Calculated properties

compound, case, method, remark, "log_10 of the 25 °C dilute-gas permeability through that cell, expressed in mol s⁻¹ m⁻¹ Pa⁻¹", "log_10 of the 200 °C dilute-gas permeability through that cell, expressed in mol s⁻¹ m⁻¹ Pa⁻¹", "log_10 of the 400 °C dilute-gas permeability through that cell, expressed in mol s⁻¹ m⁻¹ Pa⁻¹", "log_10 of the 900 °C dilute-gas permeability through that cell, expressed in mol s⁻¹ m⁻¹ Pa⁻¹"
densified amorphous SiO2, "one CO molecule, at one cell's bottleneck, in a ring of 7 Si and 7 O atoms, centred 1.92 Å from the nearest atom of the undisturbed glass, closest contact O to O 2.35 Å", transition-state theory on r²SCAN+rVV10, not checked against measurements; the glass is a bond-switching model; uncertain by an order of magnitude or more; a real film may be far more permeable, -56.2, -41.3, -33.7, -26.0